| Crystal | Symmetry | System | Theory | Result |
|---|---|---|---|---|
| BaAu2SnSe4 | I222 | at 300 K | r2SCAN+rVV10 | κL along a 1.1 W/(m K); lattice thermal conductivity along the b axis 0.51 W/(m K); c-axis phonon thermal conductivity kph 0.85 W/(m K) |
| orthorhombic AlCuSeTe | I212121 | T = 600 K | DFT (r2SCAN) | κL along a 2.2 W/(m K); lattice thermal conductivity along the b axis 2.2 W/(m K); c-axis phonon thermal conductivity kph 2.3 W/(m K) |
| tetragonal tantalum nitride TaN | I41md | T = 600 K | DFT (r2SCAN) | κL along a 220 W/(m K); lattice thermal conductivity along the b axis 220 W/(m K); c-axis phonon thermal conductivity kph 110 W/(m K) |
| monoclinic C2NiO4 | P21/c | T = 300 K | r2SCAN+U | lattice thermal conductivity 8.0 W/(m K); isotopically pure lattice thermal conductivity 8.1 W/(m K); polycrystalline lattice thermal conductivity (100 nm grain size) 5.9 W/(m K); lattice heat diffusivity 3.3 mm²/s; CV/V 2.47 MJ/(m³ K); anharmonic linewidth/frequency (heat-capacity-weighted, %) 1.6 |
| trigonal CN2O2Tm2 | P-3m1 | T = 600 K | DFT (r2SCAN) | lattice thermal conductivity 4.1 W/(m K); isotopically pure lattice thermal conductivity 4.1 W/(m K); polycrystalline lattice thermal conductivity (100 nm grain size) 3.4 W/(m K); lattice heat diffusivity 1.5 mm²/s; CV/V 2.76 MJ/(m³ K); anharmonic linewidth/frequency (heat-capacity-weighted, %) 6.2 |
| tetragonal As2LaO2YZn2 | P4mm | T = 600 K | DFT (r2SCAN) | lattice thermal conductivity 2.4 W/(m K); isotopically pure lattice thermal conductivity 2.4 W/(m K); polycrystalline lattice thermal conductivity (100 nm grain size) 2.0 W/(m K); lattice heat diffusivity 1.1 mm²/s; CV/V 2.22 MJ/(m³ K); anharmonic linewidth/frequency (heat-capacity-weighted, %) 4.9 |
| RbVF3 | Pm-3m | at 300 K | r2SCAN+U | lattice thermal conductivity 4.1 W/(m K); isotopically pure lattice thermal conductivity 4.1 W/(m K); polycrystalline lattice thermal conductivity (100 nm grain size) 3.5 W/(m K); lattice heat diffusivity 1.6 mm²/s; CV/V 2.50 MJ/(m³ K); anharmonic linewidth/frequency (heat-capacity-weighted, %) 3.3 |
| Ba2TeS | R-3m | at 600 K | r2SCAN+rVV10 | lattice thermal conductivity 1.7 W/(m K); isotopically pure lattice thermal conductivity 1.7 W/(m K); polycrystalline lattice thermal conductivity (100 nm grain size) 1.3 W/(m K); lattice heat diffusivity 1.5 mm²/s; CV/V 1.10 MJ/(m³ K); anharmonic linewidth/frequency (heat-capacity-weighted, %) 4.7 |
| tetragonal magnesium zinc cobalt oxide Mg6ZnCoO8 | P4/mmm | T = 300 K | r2SCAN+U | κL along a 27 W/(m K); lattice thermal conductivity along the b axis 27 W/(m K); c-axis phonon thermal conductivity kph 21 W/(m K) |
| double perovskite BiO6Sr2Y | - | T = 300 K | DFT (r2SCAN) | lattice thermal conductivity 3.5 W/(m K); isotopically pure lattice thermal conductivity 3.5 W/(m K); polycrystalline lattice thermal conductivity (100 nm grain size) 2.5 W/(m K); lattice heat diffusivity 1.5 mm²/s; CV/V 2.33 MJ/(m³ K); anharmonic linewidth/frequency (heat-capacity-weighted, %) 2.9 |
| BaCaCdSb2 | Cmc21 | at 300 K | r2SCAN+rVV10 | lattice thermal conductivity 1.7 W/(m K); isotopically pure lattice thermal conductivity 1.7 W/(m K); polycrystalline lattice thermal conductivity (100 nm grain size) 1.2 W/(m K); lattice heat diffusivity 1.4 mm²/s; CV/V 1.23 MJ/(m³ K); anharmonic linewidth/frequency (heat-capacity-weighted, %) 1.6 |
| rhombohedral GeInTe3 | R-3 | T = 600 K | r2SCAN+rVV10 | κL along a 1.1 W/(m K); lattice thermal conductivity along the b axis 1.1 W/(m K); c-axis phonon thermal conductivity kph 0.37 W/(m K) |
| monoclinic AgO6SbSr2 | P21/c | T = 300 K | DFT (r2SCAN) | κL along a 5.2 W/(m K); lattice thermal conductivity along the b axis 4.4 W/(m K); c-axis phonon thermal conductivity kph 4.0 W/(m K) |
| monoclinic AuO4Sb | Cc | T = 300 K | DFT (r2SCAN) | lattice thermal conductivity 9.4 W/(m K); isotopically pure lattice thermal conductivity 9.4 W/(m K); polycrystalline lattice thermal conductivity (100 nm grain size) 5.7 W/(m K); lattice heat diffusivity 3.6 mm²/s; CV/V 2.59 MJ/(m³ K); anharmonic linewidth/frequency (heat-capacity-weighted, %) 1.6 |
| rhombohedral sodium indium selenide NaInSe2 | R-3m | T = 300 K | DFT (r2SCAN) | lattice thermal conductivity 1.9 W/(m K); isotopically pure lattice thermal conductivity 1.9 W/(m K); polycrystalline lattice thermal conductivity (100 nm grain size) 1.7 W/(m K); lattice heat diffusivity 1.2 mm²/s; CV/V 1.66 MJ/(m³ K); anharmonic linewidth/frequency (heat-capacity-weighted, %) 3.6 |
| orthorhombic sodium lithium aluminum phosphide Na2LiAlP2 | Cmce | T = 300 K | DFT (r2SCAN) | lattice thermal conductivity 3.6 W/(m K); isotopically pure lattice thermal conductivity 3.6 W/(m K); polycrystalline lattice thermal conductivity (100 nm grain size) 2.8 W/(m K); lattice heat diffusivity 1.8 mm²/s; CV/V 1.94 MJ/(m³ K); anharmonic linewidth/frequency (heat-capacity-weighted, %) 1.7 |